DFT results

r2SCAN run on orthorhombic WTi2LiN5 (space group Cmc2_1), no spin finished: density ρ = 6.19 g/cm³, cohesive energy = 5.92 eV atom⁻¹
r2SCAN run on tetragonal Re2Nb2Ba3K2O13 (space group I4/mmm) finished: density ρ = 6.91 g/cm³, energy relative to the most stable decomposition products = 59 meV per atom, cohesive energy = 5.89 eV atom⁻¹, DOS at E_F = 0.09 per eV per atom
r2SCAN run on rhombohedral Al2RuSi (space group R3m) finished: density ρ = 5.01 g/cm³, energy relative to the most stable decomposition products = 198 meV per atom, cohesive energy = 4.92 eV atom⁻¹, DOS at E_F = 0.50 per eV per atom
r2SCAN run on rhombohedral ZrSc4N2 (space group R3m) finished: density ρ = 4.18 g/cm³, energy relative to the most stable decomposition products = 39 meV per atom, cohesive energy = 5.71 eV atom⁻¹, DOS at E_F = 0.45 per eV per atom
r2SCAN run on tetragonal CaF2 (space group P4/nmm) finished: density ρ = 3.40 g/cm³, energy relative to the most stable decomposition products = 98 meV per atom, cohesive energy = 5.43 eV atom⁻¹ [experimental value: CaF2 (Fm-3m): cohesive energy = 5.36 eV per atom (heats of formation); CaF2 (phase not stated): density = 3.2085 g/cm³ (77.4 K)]
r2SCAN+U run on K3V2O6 (space group I4/mmm) finished: density ρ = 3.37 g/cm³
r2SCAN+U run on orthorhombic CoMg2Se3 (space group Imm2) finished: density ρ = 4.50 g/cm³
r2SCAN+U run on monoclinic InPtFeO5 (space group Cm) finished: density ρ = 8.27 g/cm³, energy relative to the most stable decomposition products = 80 meV per atom
r2SCAN+U+rVV10 run on perovskite CuSeO3 finished: density ρ = 5.54 g/cm³, energy relative to the most stable decomposition products = -13 meV per atom
r2SCAN run on Fe7OsPt8 (space group I4/mmm) finished: density ρ = 15.85 g/cm³, energy relative to the most stable decomposition products = 65 meV per atom, cohesive energy = 5.64 eV atom⁻¹, DOS at E_F = 0.66 per eV per atom
r2SCAN run on Ac2Si3O9 (space group I23) finished: density ρ = 6.80 g/cm³, energy relative to the most stable decomposition products = 234 meV per atom, cohesive energy = 6.48 eV atom⁻¹
r2SCAN run on cubic AuMnGe (space group F-43m) finished: density ρ = 9.47 g/cm³, energy relative to the most stable decomposition products = 81 meV per atom, cohesive energy = 3.66 eV atom⁻¹, DOS at E_F = 0.27 per eV per atom
BEEF-vdW run on cubic WTi (space group Fd-3m) finished: density ρ = 11.86 g/cm³, energy relative to the most stable decomposition products = 32 meV per atom, DOS at E_F = 1.58 per eV per atom
r2SCAN+rVV10 run on monoclinic RuHgCu2Se4 (space group P2_1) finished: density ρ = 8.03 g/cm³, energy relative to the most stable decomposition products = 72 meV per atom, cohesive energy = 3.57 eV atom⁻¹, DOS at E_F = 0.18 per eV per atom
r2SCAN+U run on monoclinic NiGe2O5 (space group P2_1/c) finished: density ρ = 6.17 g/cm³, energy relative to the most stable decomposition products = 90 meV per atom
r2SCAN run on monoclinic Fe2Zn3Ba4Si3O16 (space group P2_1) finished: density ρ = 4.78 g/cm³, cohesive energy = 5.52 eV atom⁻¹